Calculated properties

| Compound | Space group | Functional | Formation energy [eV per atom] |
|---|---|---|---|
| orthorhombic NbNiAl2 | Pmmn, no. 59 | N12 | -0.4 |
| Ni2AgGe | P4/mmm | r²SCAN | 0.1 |
| Cu2ZnSnSe2S2 | Pmn21 | r²SCAN | -0.5 |
| Zr2S3Te | P3m1 | rVV10 | -1.5 |